DFT (r2SCAN) run on half-Heusler HfNiSi finished: bulk modulus B0 = 168 GPa